Simulation summary

intermediate complex on the reactant side of the transition state for the gas-phase insertion IrCl(CO)3 + SiCl2 → Ir(SiCl3)(CO)3, multiplicity: singlet by ωB97X-D3(BJ) -> scissile Ir–Cl bond distance 2.43 angstrom, Ir-Cl Mayer bond order (bond broken by the reaction) 0.61, separation of the iridium and silicon atoms between which the reaction forms a bond 2.20 angstrom, Mayer bond index of the Ir-Si bond that the reaction creates 1.18, separation of the silicon and chlorine atoms between which the reaction forms a bond 4.24 angstrom, Mayer bond index of the Si-Cl bond that the reaction creates 0.07
the gas-phase ligand exchange IrCl3 + Si2H6 → IrHCl2 + SiH3SiH2Cl by ωB97X-D3(BJ) -> bond length r(Ir–Cl) (reactant 1, reacting bond) 2.18 angstrom, MBO of the reacting Ir–Cl bond in reactant 1 1.14, Hirshfeld atomic charge on iridium in reactant 1 0.28 e, reacting Si-H bond distance in reactant 2 1.49 angstrom, BO_Mayer(Si–H) of the reacting bond in reactant 2 0.95, Hirshfeld atomic charge of Si at the reaction center in reactant 2 0.2 e